First-principles data

amorphous hydrogenated silicon carbide (a-SiC:H) containing 42 at.% hydrogen (Si₄₀C₄₄H₆₀ model), reaction Si-CH3 + HCl → Si-Cl + CH4 of one molecule with one Si-CH3 bond, at one 1.88 Å bond picked for a low transition state and as typical, with the attacked Si bonded to 4 C, and the leaving C to 3 H and 1 Si at angles of 106°, 108° and 120° to the bond by PBE0-D3(BJ) on r2SCAN+rVV10 geometries (remark: the same calculation in r2SCAN+rVV10 missed its lab check on reaction energies; the glass is a bond-switching model) -> energy change on reaction (starting from the free gas and the empty glass, by-product lost to the gas phase, negative if energetically favoured) -1.26 eV